Computed values

| compound | system | theory | work function Φ [eV] |
|---|---|---|---|
| Fe2P-type Pd<sub>2</sub>Ge | (10-10) slab, 17.4 Å thick | PBEsol | 4.8 |
| Rh | (111) film, about 11 Å thick, with Ir for the outermost Rh | LDA | 5.9 |